Simulation summary

Crystal, Case, Theory, Remark, Result
O-substituted 3C-SiC (F-43m) at a doping level of 1.5×10²¹ atoms/cm³ (3.12% of Si lattice positions), "host at its undoped r2SCAN lattice constants, regularly spaced neutral dopants with local mm2 symmetry, without spin-orbit effects", LAK on r2SCAN geometries, not checked against measurements, doping-induced valence band edge shift (aligned at the host cores) 0.012 eV; spectral weight PKm(k) of the valence band edge state 87 %; O contribution to the valence band maximum 4.9 %; valence band edge spin splitting (minority minus majority) 0.042 eV; dopant-induced CB edge shift (host-core reference) 0.188 eV; Bloch character retained by the conduction band edge 91 %
anatase-phase TiO2 (space group I41/amd) with 6.25% of the Ti atoms replaced by Hf (1.8×10²¹ cm⁻³), "periodically doped with neutral impurities, r2SCAN cell parameters from before doping, excluding SOC", HSE06 on r2SCAN geometries, not checked against measurements, doping-induced valence band edge shift (aligned at the host cores) -0.026 eV; spectral weight PKm(k) of the valence band edge state 99 %; Hf contribution to the valence band maximum 0.4 %; dopant-induced CB edge shift (host-core reference) 0.034 eV; Bloch character retained by the conduction band edge 93 %; proportion of the CBM wavefunction residing on Hf 0.7 %
heavily selenium-doped In2O3 (Ia-3) with 4.17% oxygen-site substitution (1.9×10²¹ cm⁻³), "periodically doped with neutral impurities, r2SCAN cell parameters from before doping, excluding SOC", DFT (r2SCAN), not checked against measurements, doping-induced valence band edge shift (aligned at the host cores) -0.049 eV; spectral weight PKm(k) of the valence band edge state 84 %; Se contribution to the valence band maximum 0.5 %; dopant-induced CB edge shift (host-core reference) 0.176 eV; Bloch character retained by the conduction band edge 93 %; proportion of the CBM wavefunction residing on Se 2.7 %
bulk AlAs (F-43m) in which 1.56% of the arsenic sites are occupied by tellurium (impurity density 3.4×10²⁰ cm⁻³), "periodically doped with neutral impurities, r2SCAN cell parameters from before doping, excluding SOC", HSE06 on r2SCAN geometries, not checked against measurements, doping-induced valence band edge shift (aligned at the host cores) -0.022 eV; spectral weight PKm(k) of the valence band edge state 99 %; Te contribution to the valence band maximum 1.0 %; dopant-induced CB edge shift (host-core reference) -0.046 eV; Bloch character retained by the conduction band edge 99 %; proportion of the CBM wavefunction residing on Te 1.6 %
Zn2SnO4 (P4122) doped to 1.5×10²¹ cm⁻³ with Ta on the Zn sublattice (6.25% of sites), "uncharged dopants in a regular array, each next to 6 oxygen atoms, r2SCAN lattice as before doping, point symmetry 1 at the dopant, SOC ignored", DFT (r2SCAN), not checked against measurements; its carriers are neither clearly free nor bound, doping-induced valence band edge shift (aligned at the host cores) -0.102 eV; spectral weight PKm(k) of the valence band edge state 82 %; Ta contribution to the valence band maximum 0.2 %; valence band edge spin splitting (minority minus majority) 0.005 eV
GaN (P63mc) with Y on 6.25% of the Ga sites (2.7×10²¹ cm⁻³), "periodic array of neutral dopants, at the undoped r2SCAN lattice, no spin-orbit coupling", TASK on r2SCAN geometries, not checked against measurements, doping-induced valence band edge shift (aligned at the host cores) -0.094 eV; spectral weight PKm(k) of the valence band edge state 93 %; Y contribution to the valence band maximum 1.6 %; dopant-induced CB edge shift (host-core reference) 0.063 eV; Bloch character retained by the conduction band edge 93 %; proportion of the CBM wavefunction residing on Y 2.2 %
BN in the cubic F-43m structure with 3.12% of the B atoms replaced by Be (2.7×10²¹ cm⁻³), "periodically doped with neutral impurities, r2SCAN cell parameters from before doping, excluding SOC", HSE06 on r2SCAN geometries, not checked against measurements, doping-induced valence band edge shift (aligned at the host cores) 0.219 eV; spectral weight PKm(k) of the valence band edge state 96 %; Be contribution to the valence band maximum 1.8 %; dopant-induced CB edge shift (host-core reference) 0.113 eV; Bloch character retained by the conduction band edge 99 %; proportion of the CBM wavefunction residing on Be 1.4 %
AlP (space group F-43m) doped with Si to 1.5×10²¹ cm⁻³ (6.25% substitution of Al), "periodically doped with neutral impurities, r2SCAN cell parameters from before doping, excluding SOC", LAK on r2SCAN geometries, not checked against measurements, doping-induced valence band edge shift (aligned at the host cores) -0.062 eV; spectral weight PKm(k) of the valence band edge state 98 %; Si contribution to the valence band maximum 0.7 %; dopant-induced CB edge shift (host-core reference) -0.103 eV; Bloch character retained by the conduction band edge 97 %; proportion of the CBM wavefunction residing on Si 7.0 %
β-Ga2O3 (C2/m) with 8.33% As occupancy of the Ga sublattice (N_As = 3.2×10²¹ cm⁻³), "dopants: neutral and periodic, site neighbors: 6 O, lattice: undoped r2SCAN, site symmetry: m, SOC: off", DFT (r2SCAN), not checked against measurements, doping-induced valence band edge shift (aligned at the host cores) -0.099 eV; spectral weight PKm(k) of the valence band edge state 93 %; As contribution to the valence band maximum 0.1 %
bulk SiGe (F-43m) in which 3.12% of the silicon sites are occupied by vanadium (impurity density 7.3×10²⁰ cm⁻³), "long-range-ordered alloy, regularly spaced neutral dopants, constrained to the pristine r2SCAN cell, no SO coupling", TASK on r2SCAN geometries, not checked against measurements, doping-induced valence band edge shift (aligned at the host cores) -0.058 eV; spectral weight PKm(k) of the valence band edge state 86 %; V contribution to the valence band maximum 10 %; valence band edge spin splitting (minority minus majority) 0.227 eV; dopant-induced CB edge shift (host-core reference) 0.044 eV; Bloch character retained by the conduction band edge 72 %
β-Ga2O3 (C2/m) with 4.17% P occupancy of the Ga sublattice (N_P = 1.6×10²¹ cm⁻³), "dopants: neutral and periodic, site neighbors: 4 O, lattice: undoped r2SCAN, site symmetry: m, SOC: off", TASK on r2SCAN geometries, "not checked against measurements; another form is close in energy, and other methods may prefer it", doping-induced valence band edge shift (aligned at the host cores) 0.019 eV; spectral weight PKm(k) of the valence band edge state 77 %; P contribution to the valence band maximum 0.2 %
2H-MoTe2 (P63/mmc) with Zr on 4.17% of the Mo sites (5.4×10²⁰ cm⁻³), "bulk layered crystal, periodic array of neutral dopants, at the undoped r2SCAN+rVV10 lattice, site symmetry mm2, no spin-orbit coupling", TASK on r2SCAN+rVV10 geometries, "not checked against measurements; another form is close in energy, and other methods may prefer it", doping-induced valence band edge shift (aligned at the host cores) 0.095 eV; spectral weight PKm(k) of the valence band edge state 70 %; Zr contribution to the valence band maximum 3.0 %; valence band edge spin splitting (minority minus majority) 0.203 eV; dopant-induced CB edge shift (host-core reference) 0.025 eV; Bloch character retained by the conduction band edge 91 %